Simulation summary

When the Langmuir–Hinshelwood step NiCl$_{2}$(a) + Al(a) → AlCl(a) + NiCl(a) on the Al/Ni-terminated (110) face of NiAl is calculated with harmonic transition-state theory on r2SCAN+rVV10//rev-vdW-DF2 (remark: the same calculation in rev-vdW-DF2 missed its lab check on barriers; a lower minimum than the products' lies just after the saddle), the log10 of the backward rate constant in site⁻¹ s⁻¹ at 300 °C and unit coverages is 2.5.
When Si substituting for Ni at the coincidence interface of Pnma NiSi(010) with Ta-terminated WC-type TaN(0001) (one antisite atom per 1.42 nm², matched at 5:19 surface cells, rotated by 7.4°, TaN strained by 3.5% and -3%) is calculated with DFT-PBEsol (remark: not checked against measurements; an idealized interface, with no sites tried inside the TaN), the energy of the solute at its most stable segregation site minus that on a substitutional site in bulk NiSi is -2.36 eV.
We ran r2SCAN+rVV10 on the reaction 1/2 H2(g) → H(surface) on H-covered Al(100) at a coverage of 18.9 H atoms/nm², starting from the clean surface (1.27 nm² cell) (remark: this method missed its lab check) and found that its avg. reaction energy, zero to current coverage is -0.04 eV and its average reaction energy from 12.6 per nm² to this coverage is -0.02 eV.
When a Ru atom (bonded to 7 C) of gaseous tricarbonyl(1,3-cyclohexadiene)ruthenium (Ru(chd)(CO)3) (isolated molecule) is calculated with HSE06 ΔSCF on r2SCAN+rVV10 geometries (remark: its lab check passed, but lacked some of these elements; its calibration, in a metal, may not carry over; less sure for a transition metal in a compound), the E$_{B}$(Ru 3d5/2) (E$_{vac}$ = 0, calibrated to one experimental line) is 287.27 eV.
We ran DFT-HSE06 on a near-interface Ge dangling-bond defect backed by one Ge and two Si at SiO$_{2}$ on relaxed Si$_{0.75}$Ge$_{0.25}$(001) (1.4 Å into the Si0.75Ge0.25 from interface 1) (remark: one site in one model; this method failed its lab check on Si and SiC) and found that its ε$_{vert}$(0→-1) − E$_{VBM}$(Si$_{0.75}$Ge$_{0.25}$) is 1.14 eV, its reorganisation energy released in charge state -1 after vertical charge transition from 0 is 0.35 eV, its ε$_{vert}$(-1→0) − E$_{VBM}$(Si$_{0.75}$Ge$_{0.25}$) is 0.33 eV, its reorganisation energy released in charge state 0 after vertical charge transition from -1 is 0.46 eV and its total mass-weighted displacement, 0/-1 is 4.7 amu^½ Å.
We ran r2SCAN+rVV10 on the reaction Si-N + HF → Si-F + H-N of one molecule with one Si-N bond in Si$_{4}$O$_{5}$N$_{2}$ glass (at one 1.73 Å bond picked as typical, with the attacked Si bonded to 2 O and 2 N, and the leaving N to 3 Si at angles of 131° and 131° to the bond, with the molecule beside it, before it reacts) (remark: a learned potential made the glass) and found that its atoms-in-molecules (AIM) charge on the Si undergoing attack is 3.19 e, its Bader effective charge of the departing N atom is -2.29 e, its Bader charge q of the F from the incoming molecule is -0.80 e and its partial charge (Bader) on the transferred H is 0.75 e.
When the reaction Ru(tmm)(CO)3 → C7H5O3Ru* + H* (by C-H scission; Ru(tmm)(CO)3 = tricarbonyl(trimethylenemethane)ruthenium) at a full inhibitor layer of HCOOH (bound by HCOOH → CHO2* + ½ H2; 7.6 per nm²), less one molecule per cell, on Ru (0001), bare (1.57 nm² cell, gas at 10 Pa) is calculated with transition-state theory on r2SCAN+rVV10 (remark: not checked against measurements; an unconfirmed saddle; assumes that the H is carried off; the inhibitors move aside, over an unknown barrier; with estimated vibrations), the log10 of the net turnover frequency in s⁻¹ at 150 °C, neglecting competing reactions is -12.0, the log10 of the net turnover frequency in s⁻¹ at 250 °C, neglecting competing reactions is -9.9 and the log10 of the net turnover frequency in s⁻¹ at 350 °C, neglecting competing reactions is -8.5.
We ran r2SCAN+rVV10 on a 3-atom Pt cluster on bare β-Mo$_{2}$N(001) (unreacted with the surface) (remark: this method missed its lab check; rests on an intact structure that is metastable against reacting with the surface; the slab's magnetism may be an artefact; the flat form isn't level) and found that its energy of the heaped or upright form less the flat-lying form is 1.92 eV.
When the decomposition of surface-bound CH$_{2}$OH to surface-bound HCHO and hydrogen adatom on Cu(111) is calculated with r2SCAN+rVV10//rev-vdW-DF2 (remark: not checked against measurements), the ΔE$_{r}$ (each adsorbed species calculated separately) is -0.11 eV.
We ran r2SCAN+rVV10 on single Ag atom on freestanding pristine monolayer 1H-WSe$_{2}$ (at the transition state for passing through) and found that its deformation energy, E$_{def}$, of the 2D sheet is 6.02 eV.
We ran ωB97X-D3(BJ) on gaseous Sn(SH)2 (name: bis(sulfanyl)tin) and found that its zero point energy (ZPE) is 0.517 eV, its lowest harmonic frequency is 117 1/cm and its maximum harmonic wavenumber ν̃_max is 2753 1/cm.
We ran rev-vdW-DF2//r2SCAN+rVV10 on the reaction O-H* + RuCpEt(CO)2 → O-RuEt(CO)2* + CpH (RuCpEt(CO)2 = dicarbonyl(cyclopentadienyl)(ethyl)ruthenium) on methylated a-SiO$_{2}$ (SiOCH model) with 2.8 Si-CH$_{3}$ and 1.4 OH per nm² (1.45 nm² cell) (remark: not checked against measurements; one patch of a glass that a learned potential made; the slab may have a lower form) and found that its energy change of reaction from isolated reactants to adsorbed products is 0.25 eV, its energy of the separated products relative to the separated reactants is 1.18 eV and its energy cost of desorbing the volatile by-product is 0.92 eV.